Computed values

CsTlInNbTe4 [I222] by PET-OMat-S+D3(BJ) (machine-learned potential) => highest zone-centre vibration of the computed cell 266.3 cm⁻¹
YMn2Sn2 [Fmmm] by SevenNet-l3i5 (machine-learned potential) => highest zone-centre vibration of the computed cell 242.8 cm⁻¹
monoclinic Cd2PbHgSTe3 [Pm, no. 6] by HSE06 hybrid DFT => highest zone-centre vibration of the computed cell 255.6 cm⁻¹
monoclinic Ba3Sr2CaF6 [C2/m, no. 12] by r2SCAN meta-GGA => highest zone-centre vibration of the computed cell 291.7 cm⁻¹, energy of mixing from BaCaF2 and BaSrF2 in the R-3m structure 1.942 meV/atom